First-principles data

| compound | system | theory | nearest-neighbour O_ads–Rh_surf distance [Å] |
|---|---|---|---|
| O* on Rh(111) with 9.9 pre-adsorbed O* per nm² | cell cross-section 1.01 nm^2 | rev-vdW-DF2 | 1.96 |